First-principles data

formula & case & theory & remark & VBM depth below vacuum [eV] \\
\hline
HfZrSeS₃O₂ & isolated sheet, -1% in-plane biaxial strain & GGA-PBE & doubtful & 5.14 \\
WS₂ & isolated sheet, +1% in-plane biaxial strain & HSE06@PBE & - & 5.90 \\
MoSSe & isolated sheet & HSE06@PBE & doubtful & 6.11 \\
SnSSe & isolated sheet, uniaxial strain of -1.5% in the sheet plane, transverse to the shortest primitive vector & GGA-PBE & doubtful & 6.29 \\
Sn3Se5S & sheet, +2% biaxial strain in its plane & revPBE & doubtful & 6.32 \\
MnSb₂Se₂Te₂ & isolated sheet & vdW-DF2 & - & 5.47 \\
GaSe & sheet, -2% biaxial strain in its plane & HSE06@PBE & - & 6.42 \\
BiSbSeTe2 & sheet & GGA-PBE & doubtful & 5.28 \\
HfS2 & sheet, +1% uniaxial strain along a shortest lattice vector & GGA-PBE & - & 6.42 \\
GeBiSbTe₄ & isolated sheet & PBE+rVV10L & doubtful & 5.11 \\
WTe2 & sheet, +1% biaxial strain in its plane & GGA-PBE & - & 4.11 \\
GeSe & sheet & PW91 & - & 4.62 \\
BiTeI & isolated sheet, +2% in-plane biaxial strain & GGA-PBEsol & doubtful & 5.98 \\
In2Ga2Se3Te & sheet, +0.75% biaxial strain in its plane & WC & doubtful & 5.21 \\
Al₂SeS & isolated sheet & DFT-LDA & - & 6.06 \\
InGaSSe & isolated sheet & GGA-PBE & doubtful & 5.86 \\
Bi₂O₂ClBr & isolated sheet & PBEsol+D3 & - & 7.17 \\
B₂PN & isolated sheet & AM05 & - & 4.91 \\
GeTiO₃ & isolated sheet & GGA-PBEsol & - & 5.72 \\
Sb₂O₃ & isolated sheet & PBE0@PBE & - & 6.81 \\
SnAs₂Se₂Te₂ & isolated sheet & rVV10 & doubtful & 4.78 \\
CrCl3 & sheet & SCAN & - & 7.50 \\
GeTe & isolated sheet & HSE & - & 4.41 \\
W2S3Se & sheet & r²SCAN & doubtful & 5.53 \\